Simulation summary

aqueous reaction Ti(OH)3-NHTi(OH)3 + Cl⁻ (Ti–N cleavage, cluster model of an oxidized Ti nitride surface), 1 M etchant, 3 more waters treated explicitly, bond from the metal to the incoming group forms first | r2SCAN-D4/SMD//B3LYP-D4 (remark: this method missed its lab check; the change with temperature is unreliable; a lower path may exist; the metal has fewer neighbors than in many solids, so may react far more easily than its film; the metal may hold too few waters; ωB97M-V's barriers on metals are below measured ones; forms with a further bridge, which can be much lower, were left out) | log10 of the pseudo-first-order Eyring rate constant per bond in s⁻¹ at 80 °C and 1 mol/L etchant -0.8
aqueous cleavage of the Al-O bond of Al(OH)2(H2O)-OSi(OH)3 (a cluster model of a silicate of Al) by two HF, route starting with metal binding of the new group, in 1 M pre-associated etchant with 3 extra explicit solvent waters | PBE0-D3(BJ)/SMD//B3LYP-D4 (remark: this method missed its lab check; the change with temperature is unreliable; the metal has fewer neighbors than in many solids, so may react far more easily than its film; the metal may hold too few waters; ωB97M-V's barriers on metals are below measured ones; forms with a further bridge, which can be much lower, were left out) | log10 of the pseudo-first-order Eyring rate constant per bond in s⁻¹ at 80 °C and 1 mol/L preassociated etchant 6.9
the aqueous oxidation of the Ge-H bond of GeF3-H by H2O2, 3 further explicit waters, etchant at 1 mol/L, multistep oxidation | LC-ωPBE-D3(BJ)/SMD//B3LYP-D4 (remark: this method missed its lab check; the change with temperature is unreliable; ωB97M-V's barriers for Ge and SiGe are far above those from measured etch rates) | log10 of the pseudo-first-order Eyring rate constant per bond in s⁻¹ at 80 °C and 1 mol/L etchant -8.8
Ge-H cleavage in Ge(GeH3)3-H by F⁻ (Ge cluster model, aqueous), reactants plus 3 explicit H2O, etchant conc. 1 M, direct non-adduct route | ωB97M-V/C-PCM//B3LYP-D4 (remark: this method missed its lab check; the change with temperature is unreliable; ωB97M-V's barriers for Ge and SiGe are far above those from measured etch rates) | log10 of the pseudo-first-order Eyring rate constant per bond in s⁻¹ at 80 °C and 1 mol/L etchant -14.8
Si–Si bond cleavage in the silicon cluster model SiH2(SiH3)-SiH3 by HF2⁻ in the presence of NH4⁺ in aqueous solution, 3 additional explicit water molecules, 1 M preassociated etchant, associative pathway | ωB97M-V/C-PCM//B3LYP-D4 (remark: this method missed its lab check; the change with temperature is unreliable) | log10 of the pseudo-first-order Eyring rate constant per bond in s⁻¹ at 80 °C and 1 mol/L preassociated etchant -3.9
HO2⁻ oxidation of the germanium–hydrogen bond of GeH(GeH3)(OH)-H, a cluster representing germanium, in aqueous medium, extra explicit H2O: 3, etchant: 1 mol/L, reaction type: multistep oxidation | PBE0-D3(BJ)/SMD//B3LYP-D4 (remark: this method missed its lab check; the change with temperature is unreliable; ωB97M-V's barriers for Ge and SiGe are far above those from measured etch rates) | log10 of the pseudo-first-order Eyring rate constant per bond in s⁻¹ at 80 °C and 1 mol/L etchant -3.2
B-O bond breaking by H2O in the water-solvated B(OH)2-OB(OH)2 cluster model of B2O3, associative pathway in pure water, 3 extra explicit H2O | PBE0-D3(BJ)/SMD//B3LYP-D4 (remark: this method missed its lab check; the change with temperature is unreliable) | per-bond log10 TST rate (rate in s⁻¹) in water alone at T = 80 °C 4.5 | per-bond log10 TST rate (rate in s⁻¹) in water alone at T = 160 °C 4.5
the aqueous cleavage of the Si-Ge bond of SiH2(OH)-GeH3 (a cluster model of SiGe) by F⁻, 3 further explicit waters, etchant at 1 mol/L, associative path | ωB97M-V/C-PCM//B3LYP-D4 (remark: this method missed its lab check; the change with temperature is unreliable; rough, as its top isn't a saddle; ωB97M-V's barriers for Ge and SiGe are far above those from measured etch rates) | log10 of the pseudo-first-order Eyring rate constant per bond in s⁻¹ at 80 °C and 1 mol/L etchant 4.5
oxidative attack of H2O2 on the Si–Si bond of SiH2F–SiH3 (a cluster representing silicon) in water, extra explicit H2O: 3, etchant: 1 mol/L, reaction type: multistep oxidation | DLPNO-CCSD(T)/CBS//B3LYP-D4 plus ωB97M-V/SMD solvation (remark: this method missed its lab check; the change with temperature is unreliable) | log10 of the pseudo-first-order Eyring rate constant per bond in s⁻¹ at 80 °C and 1 mol/L etchant -3.1
acid hydrolysis of the Si–O bond in the SiO2 cluster model Si(OH)3-OSi(OH)3 by aqueous H3O⁺, 1 further explicit water, etchant at 1 mol/L, associative path | r2SCAN-D4/SMD//B3LYP-D4 (remark: this method missed its lab check; the change with temperature is unreliable; with so few waters the separated reactants lie too high, so the etchant seems too reactive) | log10 of the pseudo-first-order Eyring rate constant per bond in s⁻¹ at 80 °C and 1 mol/L etchant -0.9 | log10 of the pseudo-first-order Eyring rate constant per bond in s⁻¹ at 160 °C and 1 mol/L etchant 0.2
the aqueous cleavage of the Ga-O bond of Ga(OH)2(H2O)-OGa(OH)2(H2O) (a cluster model of Ga2O3) by OH⁻, 3 further explicit waters, etchant at 1 mol/L, hydrolysis | ωB97M-V/C-PCM//B3LYP-D4 (remark: this method missed its lab check; the change with temperature is unreliable; the metal has fewer neighbors than in many solids, so may react far more easily than its film; the metal may hold too few waters; ωB97M-V's barriers on metals are below measured ones; forms with a further bridge, which can be much lower, were left out) | log10 of the pseudo-first-order Eyring rate constant per bond in s⁻¹ at 80 °C and 1 mol/L etchant 9.0
Si-N bond scission by aqueous NH3 in Si(NH2)2(OH)-NHSiH3 (a model cluster for Si3N4), 3 added explicit waters, c(etchant) = 1 mol/L, along the associative path | PBE0-D3(BJ)/SMD//B3LYP-D4 (remark: this method missed its lab check; the change with temperature is unreliable; ωB97M-V's Si-N barriers are far below those from measured etch rates) | log10 of the pseudo-first-order Eyring rate constant per bond in s⁻¹ at 80 °C and 1 mol/L etchant -1.2
reaction of the HF2⁻ anion with Si(OSiH3)2F–OSiH3 (model compound for SiO2) that cleaves the Si–O linkage in water, 3 added explicit waters, c(etchant) = 1 mol/L, along the associative path | PBE0-D3(BJ)/SMD//B3LYP-D4 (remark: this method missed its lab check; the change with temperature is unreliable; B3LYP-D4 and ωB97M-V disagree, so the saddle may be misplaced) | log10 of the pseudo-first-order Eyring rate constant per bond in s⁻¹ at 80 °C and 1 mol/L etchant 2.1
aqueous-phase oxidation of Ge(OH)2F-SiH3 (a cluster representing SiGe) at the Ge-Si bond by the HO2⁻ ion, extra explicit H2O: 3, etchant: 1 mol/L, reaction type: multistep oxidation | r2SCAN-D4/SMD//B3LYP-D4 (remark: this method missed its lab check; the change with temperature is unreliable; ωB97M-V's barriers for Ge and SiGe are far above those from measured etch rates) | log10 of the pseudo-first-order Eyring rate constant per bond in s⁻¹ at 80 °C and 1 mol/L etchant 6.4
Si–Si scission by H2O(l) at SiH(OH)-Si in a Si(100) cluster model (edge site, H-terminated Si10 cage), direct reaction in pure water with 3 more waters included explicitly, no intermediate adduct | PBE0-D3(BJ)/SMD//B3LYP-D4 (remark: this method missed its lab check; the change with temperature is unreliable) | per-bond log10 TST rate (rate in s⁻¹) in water alone at T = 80 °C 0.4 | per-bond log10 TST rate (rate in s⁻¹) in water alone at T = 160 °C 1.1
acid hydrolysis of the Ge–O bond in the GeO2 cluster model Ge(OH)3-OGeH3 by aqueous H3O⁺, 3 added explicit waters, c(etchant) = 1 mol/L, along the associative path | ωB97M-V/C-PCM//B3LYP-D4 (remark: this method missed its lab check; the change with temperature is unreliable; probably too high, as the hydronium must stay beside the bond) | log10 of the pseudo-first-order Eyring rate constant per bond in s⁻¹ at 80 °C and 1 mol/L etchant 0.5 | log10 of the pseudo-first-order Eyring rate constant per bond in s⁻¹ at 160 °C and 1 mol/L etchant 0.6
aqueous cleavage of the Ti-N bond of Ti(OH)3-NHTi(OH)3 (a cluster model of the oxidised surface of a nitride of Ti) by water (helped by NH3), extra explicit H2O: 3, etchant: 1 mol/L, reaction type: hydrolysis | LC-ωPBE-D3(BJ)/SMD//B3LYP-D4 (remark: this method missed its lab check; the change with temperature is unreliable; the metal has fewer neighbors than in many solids, so may react far more easily than its film; the metal may hold too few waters; ωB97M-V's barriers on metals are below measured ones; forms with a further bridge, which can be much lower, were left out) | log10 of the pseudo-first-order Eyring rate constant per bond in s⁻¹ at 80 °C and 1 mol/L etchant 7.9
the aqueous cleavage of the Si-O bond of Si(OSiH3)2(OH)-OSiH3 (a cluster model of SiO2) by HF2⁻, 3 further explicit waters, etchant at 1 mol/L, associative path | DLPNO-CCSD(T)/CBS//B3LYP-D4 plus ωB97M-V/SMD solvation (remark: this method missed its lab check; the change with temperature is unreliable) | log10 of the pseudo-first-order Eyring rate constant per bond in s⁻¹ at 80 °C and 1 mol/L etchant 2.5
the aqueous cleavage of the Si-O bond of Si(CH3)3-OSiH3 (a cluster model of a low-k organosilicate) by H2PO4⁻, 3 further explicit waters, etchant at 1 mol/L, direct path with no adduct | ωB97M-V/C-PCM//B3LYP-D4 (remark: this method missed its lab check; the change with temperature is unreliable) | log10 of the pseudo-first-order Eyring rate constant per bond in s⁻¹ at 80 °C and 1 mol/L etchant -6.1 | log10 of the pseudo-first-order Eyring rate constant per bond in s⁻¹ at 160 °C and 1 mol/L etchant -4.4
cleavage of the Ge–H bond in the Ge(SiH3)2F–H cluster model of SiGe by OH⁻ in aqueous solution, 3 added explicit waters, c(etchant) = 1 mol/L, along the associative path | ωB97M-V/C-PCM//B3LYP-D4 (remark: this method missed its lab check; the change with temperature is unreliable; ωB97M-V's barriers for Ge and SiGe are far above those from measured etch rates) | log10 of the pseudo-first-order Eyring rate constant per bond in s⁻¹ at 80 °C and 1 mol/L etchant -2.1
aqueous-phase B–O bond scission by H2O, assisted by H2SO4, in the B(OH)2–OSi(OH)3 cluster model of borosilicate glass, 3 additional explicit water molecules, 1 M preassociated etchant, associative pathway | LC-ωPBE-D3(BJ)/SMD//B3LYP-D4 (remark: this method missed its lab check; the change with temperature is unreliable) | log10 of the pseudo-first-order Eyring rate constant per bond in s⁻¹ at 80 °C and 1 mol/L preassociated etchant 3.1 | log10 of the pseudo-first-order Eyring rate constant per bond in s⁻¹ at 160 °C and 1 mol/L preassociated etchant 2.9
Ge–Te bond cleavage in GeH2(OH)-TeGeH3 (a cluster model of GeTe) by HF in aqueous solution, 3 added explicit waters, c(etchant) = 1 mol/L, along the associative path | r2SCAN-D4/SMD//B3LYP-D4 (remark: this method missed its lab check; the change with temperature is unreliable) | log10 of the pseudo-first-order Eyring rate constant per bond in s⁻¹ at 80 °C and 1 mol/L etchant 2.2
the aqueous cleavage of the B-O bond of [B(OH)3-OSiH3]⁻ (a cluster model of borosilicate glass) by water (helped by H3PO4), 3 further explicit waters, etchant at 1 mol/L, dissociative path | LC-ωPBE-D3(BJ)/SMD//B3LYP-D4 (remark: this method missed its lab check; the change with temperature is unreliable) | log10 of the pseudo-first-order Eyring rate constant per bond in s⁻¹ at 80 °C and 1 mol/L etchant 5.8 | log10 of the pseudo-first-order Eyring rate constant per bond in s⁻¹ at 160 °C and 1 mol/L etchant 7.0
F⁻-induced Si-O bond rupture with NH4⁺ present in the Si(OSiH3)2F-OSiH3 cluster model of SiO2 in aqueous media, 3 additional explicit water molecules, 1 M preassociated etchant, associative pathway | LC-ωPBE-D3(BJ)/SMD//B3LYP-D4 (remark: this method missed its lab check; the change with temperature is unreliable) | log10 of the pseudo-first-order Eyring rate constant per bond in s⁻¹ at 80 °C and 1 mol/L preassociated etchant 0.3